[RPBE-D3//r²SCAN+rVV10] AlMe2Cl adsorbed on AlN(10-10), with one NH2 on each top Al and one H on each top N, molecular adsorption, coverage 1.08 nm⁻² (remark: not checked against measurements): adsorption energy relative to half a free dimethylaluminum chloride molecule, [AlMe2Cl]2 = -1.08 eV
[r²SCAN + Boltzmann transport with a constant relaxation time] cubic PtBi2, cell and coordinates from the r²SCAN meta-GGA (remark: this method missed its lab check on Hall coefficients for a constant mean free path; without dispersion, so weakly bound layers or chains may lie too far apart; the mean Hall coefficient's sign depends on the scattering that is assumed): 295 K ordinary Hall coeff. (low field, − for electrons, + for holes) = -3.11 ×10⁻¹⁰ m³/C
[DFT-r2SCAN] low-density non-crystalline InGaZnO4 (mass density 5.24 g/cm³), O atom (bonded to 2 In and 1 Zn at 1.90 to 2.08 Å), melt-quench model no. 8, without defects (remark: such values missed their lab check; a learned potential made the glass): ¹⁷O quadrupole coupling constant (C_Q) = 4.77 MHz, EFG asymmetry parameter η = 0.52
[DFT-r2SCAN] wurtzite-structure GaN with 33.3% of its cation sites occupied by Y, (0001) film, -2% biaxial strain, one Ga32Y16N48 SQS (remark: not checked against measurements): electromechanical coupling coefficient k_t² = 5.0 %
[DFT-r2SCAN] amorphous InGaZnO_x (In/Ga/Zn molar ratio 1/1/2), Zn atom (bonded to 4 O; 3.74 Å from the defect) at interstitial H (charge -1; as H on metal; nearest metals Zn at 1.7 Å, Ga at 1.7 Å, Zn at 2.9 Å, Zn at 3.0 Å and In at 3.3 Å) (remark: such values missed their lab check; a learned potential made the glass; usually not the lowest form at this charge; includes a lasting rearrangement of the glass): QCC C_Q for Zn-67 = -15.4 MHz, EFG asymmetry parameter η = 0.81
[r²SCAN+rVV10] α-cristobalite SiO2(101) with 4.9 single silanols per nm², surface O atom (bonded to Si, and to Ta of the adsorbate; 0.3 Å below the adsorbate-free surface's top heavy atom) beside the adsorbed product of the step O-TaCl4* + BEt3 → O-TaEtCl3* + BEt2Cl (earlier: TaCl5 binds at O-H and loses Cl as HCl), coverage 0.61 per nm² (remark: the product may have lower forms): bonded O–Si distance = 1.65 Å, O–Ta(ads) bond length = 1.88 Å
[ωB97M(2)//PBE0-D3(BJ)] gas-phase reaction Ti(NEtMe)4 → TiH(NEtMe)3 + MeN=CHMe (remark: not checked against measurements): enthalpy of activation at 298 K (one step) = 177.4 kJ mol⁻¹
[DFT-r2SCAN] amorphous form of In2O3, O atom (bonded to 4 In; 2.71 Å from the defect) at an O vacancy (charge 0; the missing O was bonded to 4 In; nearest metals In at 1.6 Å, In at 1.8 Å, In at 2.4 Å, In at 2.5 Å and In at 3.7 Å) (remark: not checked against measurements; a learned potential made the glass; with the core hole its sign may differ): O 1s BE shift (initial state only) vs. mean O BE of the defect-free film = 0.03 eV, O 1s BE shift (initial state only, same atom, defective minus pristine) = 0.20 eV
[DD-PBE0 on HSE06 geometries] diamond cubic Si [Fd-3m], B on Si's site next to interstitial Cr, charge +1, spin 2, about Cs symmetry, nucleus: Si with 4 Si at 2.35 to 2.36 Å, 4.81 Å from the atom with the most spin, mean of 3 alike: Voronoi spin population of the atom = 0.023 electrons
[r²SCAN+rVV10] freestanding (110)-oriented monoclinic ZrO2 (P21/c) thin film with a thickness of 8 cation layers, NH3 adsorbed on both faces, 1 per 39 Å² on each (remark: not checked against measurements; sensitive to the arrangement of H): magnitude of the vacuum-level step across the film = 0.00 eV, Δ(E_vac − E_VBM) relative to the bare film (bulk VBM, mean of the two faces) = -1.21 eV
[HSE06-D3(BJ)//r²SCAN+rVV10] bare β-Si3N4(0001), etch step *Si + *NH2 + HCl(g) → *Si-Cl + NH3(g) (HCl turning NH2 into NH3; once the site has reacted with 2 HCl), 1.50 nm² cell (remark: not checked against measurements; the surface is metastable, as it has a lower form): adsorption energy E_ads before reaction (negative = exothermic) = -0.76 eV, net energy change from isolated reactants to isolated products = -0.07 eV, ΔE_rxn from isolated reactants to adsorbed products (before desorption) = -2.36 eV, desorption energy E_des of the volatile product = 2.29 eV
[r²SCAN+rVV10] layered hexagonal (held flat) ZnO with Cd on 16.7% of the cation sites, stress-free, one quasi-random Zn40Cd8O48 cell (remark: the same calculation in HSE06 missed its lab check): calculated energy gap (counting any defect levels) = 1.07 eV
[scalar-relativistic r²SCAN] isolated neutral Cu–Sb diatomic system, b = 0 trajectory on the lowest electronic state found, as a function of relative translational energy (remark: not checked against measurements): internuclear separation at closest approach for E = 1000 eV = 0.628 Å, internuclear separation at closest approach for E = 3000 eV = 0.4534 Å
[RPBE] YNi2Si2 [I4/mmm] (remark: not checked against measurements): areal ballistic conductance for transport normal to the (001) plane = 0.804 ×10¹⁵ S/m², areal ballistic conductance for transport normal to the (100) plane = 0.652 ×10¹⁵ S/m², areal ballistic conductance for transport normal to the (110) plane = 0.625 ×10¹⁵ S/m², areal ballistic conductance for transport normal to the (101) plane = 0.699 ×10¹⁵ S/m², areal ballistic conductance for transport normal to the (111) plane = 0.654 ×10¹⁵ S/m², average Sharvin conductance per unit area over all plane orientations = 0.718 ×10¹⁵ S/m²
[ωB97M-V//ωB97X-D3(BJ)] gaseous MoO2HCl, name: chlorohydridodioxomolybdenum: Mo 4d component of the MO hosting the attached electron after geometry relaxation of the anion = 66 %, O 2p component of the MO hosting the attached electron after geometry relaxation of the anion = 18 %, Cl 3p component of the MO hosting the attached electron after geometry relaxation of the anion = 10 %, proportion of the additional electron's orbital in the relaxed negative ion not described by the free atoms' occupied shells = 5 %, √⟨r²⟩ of the excess-electron orbital at the anion's equilibrium structure = 1.5 Å
[DFT-r2SCAN] amorphous InGaZnO_x (In/Ga/Zn molar ratio 10/1/1), In atom (bonded to 6 O; 3.44 Å from the defect) at an O vacancy holding one H (charge +1; as H on metal; the missing O was bonded to 3 In; nearest metals In at 2.1 Å, In at 2.2 Å, In at 2.3 Å, In at 3.5 Å and In at 3.8 Å) (remark: such values missed their lab check, which had only other elements; a learned potential made the glass): ¹¹⁵In C_Q = -68 MHz, EFG asymmetry parameter η = 0.47
[DFT-PBEsol] fluorite-type CoSi2 [Fm-3m], diffusion of Co-site Ru via Co vacancies, path: the lowest for long-range travel (remark: not checked against measurements): barrier height for migration = 2.30 eV
[HSE06 ΔSCF on r²SCAN+rVV10 geometries] bare (0001) surface of α-Al2O3, surface O atom (bonded to 2 Al, and to Si of the adsorbate; 0.2 Å above the adsorbate-free surface's top heavy atom) beside reacted SiH3(NiPr2) (split into C6H16NSi (on Al and O) and H (on Al)), surface coverage 0.73 nm⁻² (remark: its lab check passed, but had no case like this; other products may be lower): O 1s XPS peak position on a binding-energy scale zeroed at the adsorbate-free surface's vacuum level and calibrated with one measured line = 537.20 eV, O 1s relative binding energy (substrate line set to zero) = 1.96 eV
[harmonic transition-state theory on optB88-vdW//rev-vdW-DF2] the reaction RuH(PF2)(PF3)* → RuH(PF3)* + PF2* on Ru(0001) (remark: the same calculation in rev-vdW-DF2 missed its lab check on barriers; the barrier may be too low, as DFT didn't follow the whole path; an earlier saddle may be higher): log10(k_f/s⁻¹) at 200 °C = 5.4, log10(k_f/s⁻¹) at 300 °C = 6.7, log10(k_f/s⁻¹) at 400 °C = 7.6
[LAK on r²SCAN geometries] amorphous InGaZnO_x (In/Ga/Zn molar ratio 3/1/2), O atom (bonded to 1 In and 2 Ga; 2.81 Å from the defect) at interstitial H (charge +1; as a hydroxyl; nearest metals Ga at 2.4 Å, In at 2.6 Å, In at 2.6 Å, Zn at 2.7 Å and In at 2.8 Å) (remark: such values missed their lab check; a learned potential made the glass): ¹⁷O quadrupole coupling constant (C_Q) = 4.42 MHz
[HISS] an O vacancy holding one H in amorphous In-Ga oxide (In:Ga = 1:1) (remark: a learned potential made the glass; not checked against measurements; leaves out levels buried in the valence band; some of its traps are shallow in r2SCAN, and may ionise in a larger cell): site-to-site spread (SD) of the occupied defect Kohn-Sham eigenvalue, charge state -1 = 0.56 eV
[harmonic transition-state theory on optB88-vdW//rev-vdW-DF2] reaction Ir(Me-amd)(CO)* → Ir(CO)* + Me-amd* on Ir(111), Me-amd: N,N'-dimethylacetamidinate (remark: the same calculation in rev-vdW-DF2 missed its lab check on barriers): log10(k_f/s⁻¹) at 200 °C = 11.4, log10(k_f/s⁻¹) at 300 °C = 11.7, log10(k_f/s⁻¹) at 400 °C = 12.0, common logarithm of the rate constant of the back reaction in s⁻¹ per site, at 300 °C and unit coverages = 12.1
[optB88-vdW//rev-vdW-DF2] Ta(CH3)3Cl2(a) + Si(a) → Ta(CH3)3Cl(a) + SiCl(a) on TaSi2(10-12) (Si-terminated) (remark: this method puts whole depositions too far uphill): reaction energy at infinite separation of the adsorbed species = 0.05 eV
[PBEsol ΔSCF on r²SCAN+rVV10 geometries] bare NiSi(010), in the setting Pnma, whose b is the shortest axis, S atom (in SH; bonded to H, and to Si of the surface) of reacted H2S (split into SH (on Si) and H (on Si)), coverage 0.89 per nm² (remark: its lab check passed, but had no case like this; the thin slab distorts; the surface is metastable, as it has a lower form; other products may be lower): binding energy of the S 2p3/2 photoemission line (zero at the Fermi level, calibrated using one measured line) = 162.10 eV